- Rh(acac)(cod)/NH3 thermal ALD of Rh on the Rh(111) substrate with an added H2 step at the end of each cycle, doses: 10 Pa for 2 s then 100 Pa for 10 s then 100 Pa for 10 s, with 5 s purges, acac: acetylacetonate, cod: 1,5-cyclooctadiene: a mean-field microkinetic model on r2SCAN+rVV10//rev-vdW-DF2 (worse than guessing on published processes) (remark: this model missed its lab check; the model has no sink for the precursor's carbon, so any that stays limits growth; no sign that the precursor is stable; the slab's lower magnetic state isn't used) highest temperature of the ALD window, scanned from 50 to 400 °C 400 °C